Computed values

According to DFT (r2SCAN), tetragonal intermetallic PtAu$_{2}$In [P4/mmm, no. 123] has a volume of 17.5 Å³/atom. At the DFT (PBEsol) level, tetragonal Cd$_{2}$AsAt [I$\bar{4}$2d, no. 122] shows a formation energy per atom of -0.25 eV atom⁻¹. At the hybrid DFT (HSE06) level, tetragonal SbSeO [I4/mmm, no. 139] shows a volume of 19.0 Å³/atom. According to DFT-LDA, B2 CoFe [Pm$\bar{3}$m, no. 221] (remark: without LO-TO splitting) has a highest phonon wavenumber at q = 0 (without LO–TO splitting) of 251 cm⁻¹.